Simulation summary

crystal; method; remark; energy barrier for migration along [1-100] of the pair formed by Nb on a Ru site and a Ru vacancy [eV]; energy barrier for migration along [11-2-3] of the pair formed by Nb on a Ru site and a Ru vacancy [eV]
Nb diffusion along the (11-22)[1-100] symmetric tilt grain boundary in hcp Ru; PBEsol; the same calculation in r2SCAN missed its lab check; 2.33; 1.72